Compound	Symmetry	Functional	Volume [Å3/atom]
monoclinic Cd2Ge3O8	C2/m	r2SCAN	11.5